DFT results

Formula  Case  Functional  Remark  ¹¹⁵In NQCC (C_Q) [MHz]
low-density non-crystalline InGaZnO4 (mass density 5.53 g/cm³)  In atom (bonded to 6 O; 3.70 Å from the defect) at interstitial H (charge -1; as H on metal; nearest metals In at 1.8 Å, In at 2.1 Å, Zn at 2.9 Å, In at 3.4 Å and In at 3.5 Å)  HSE06 on r2SCAN geometries  such values missed their lab check, which had only other elements; a learned potential made the glass; usually not the lowest form at this charge  -206